{"compound": "orthorhombic magnesium silicon nitride", "system": "neutral vacant N site (VN) (site 1 of 2), 32-atom supercell", "method": "DFT (LDA)", "net spin moment of the cell [μB]": 1, "largest spin moment on one atom [μB]": 0.271}
{"compound": "orthorhombic magnesium metasilicate", "space_group": "Imm2", "system": "Al at the Si position (AlSi) (site 1 of 2), with 16.7% aluminum", "method": "B3LYP", "remark": "doubtful", "net spin moment of the cell [μB]": 0.500, "largest spin moment on one atom [μB]": 0.085}